DFT results

Compound	Symmetry	System	Theory	Enthalpy of formation [eV atom⁻¹]
Ba₆Mg₂₁Al₂ intermetallic	I4/mmm	-	r²SCAN	-0.10
Ca₃Ag₈PtV₁₆O₄₈	P4	-	r2SCANh	-2.23
bismuth	P-3m1	without spin polarization	r2SCAN+D4	0.01
VMn₈Si₂B₉	Cmcm	-	r²SCAN	-0.46